DFT results

Task: estimate the HSE06 on r2SCAN+rVV10 geometries result for wurtzite GaN with Sr on 12.5% of the cation sites and Sn on 12.5% of the cation sites (stress-free, one quasi-random Ga36Sr6Sn6N48 cell, lowest unconstrained path found for polarization reversal in 48 formula units).
Answer: calculated band gap (at the transition state) 1.40 eV

Task: estimate the r2SCAN result for orthorhombic antipolar HfO₂ (space group No. 61, Pbca) containing lanthanum on 12.5% of its cation sites and charge-balancing oxygen vacancies on 3.12% of its O sites (epitaxially strained to the (111) plane of the polar phase at -2% biaxial strain, in its own lowest-energy orientation, single Hf₂₈La₄O₆₂ SQS) (remark: not checked against measurements).
Answer: calculated band gap (counting any defect levels) 4.46 eV